First-principles data

- ScAlP2 (space group P3m1): DFT-PBEsol Debye temperature from elastic wave velocities 294.4 K